First-principles data

According to DFT-HSE06, monoclinic CdCsAsSe$_3$ (#14) has a theoretical bandgap energy of 2.83 eV.
According to DFT-HSE06, orthorhombic AuClF$_2$ (#52) has a theoretical bandgap energy of 3.40 eV.
At the DFT-HSE06 level, K3Na2AuP2 (P63/mmc) shows a theoretical bandgap energy of 1.25 eV.
According to DFT-HSE06, monoclinic MoVNbO$_6$ (#15) has a theoretical bandgap energy of 0.82 eV.
According to DFT-HSE06, A-site-ordered spinel Cr$_4$GaCuS$_8$ has a theoretical bandgap energy of 1.63 eV.
At the DFT-r2SCAN level, tetragonal GaFeMnCr (#119) shows a theoretical bandgap energy of 0.00 eV.
According to DFT-HSE06, Ag3UI2Br6 (C2/m) has a theoretical bandgap energy of 1.49 eV.
At the DFT-HSE06 level, monoclinic Au$_2$Cu$_2$Pd$_3$ (#12) shows a theoretical bandgap energy of 0.00 eV.
According to DFT-HSE06, Gd2NBr3 (P-1) has a theoretical bandgap energy of 4.26 eV.
According to DFT-HSE06, triclinic U$_3$PbO$_8$ (#2) has a theoretical bandgap energy of 1.87 eV.
At the DFT-HSE06 level, Cs2KCrF6 (Fm-3m) shows a theoretical bandgap energy of 5.95 eV.
At the DFT-r2SCAN level, Hf2Ir (I4/mcm) shows a theoretical bandgap energy of 0.00 eV.